Computed values

orthorhombic ZnSb(001) with an orthorhombic NiSi(011) overlayer was studied in r2SCAN+rVV10 with HSE06 band edges (remark: this method failed a lab check: a barrier's change between two metals on one substrate), where its electron barrier equals 0.45 eV and its hole barrier equals 0.13 eV. the RuO2(110)–ML Bi2Te3 interface was studied in r2SCAN+rVV10 with HSE06 band edges (remark: this method failed a lab check: a barrier's change between two contacts, against spectra), where its electron barrier equals -0.47 eV and its hole barrier equals 0.907 eV. rhombohedral double perovskite Ba2BiSbO6(10-14) with a cubic Ba3SnO(110) overlayer was studied in r2SCAN+rVV10 with HSE06 band edges (remark: this method failed a lab check: a barrier's change between two metals on one substrate), where its electron barrier equals 0.23 eV. Ti on InGaP2(110) was studied in r2SCAN with HSE06 band edges (remark: this method failed a lab check: a barrier's change between two contacts on one III–V crystal; this method failed a lab check: a barrier's change between two nitrides or other such compounds on Si or Ge), where its electron barrier equals 0.86 eV and its hole barrier equals 0.87 eV.